Simulation summary

| Compound | Symmetry | Method | Mean high-frequency relative permittivity | Directionally averaged long-wavelength refractive index | Double refraction (ne − no) |
|---|---|---|---|---|---|
| FrRbTiCl6 | F-43m | EV93 | 2.975 | 1.725 | 0.000 |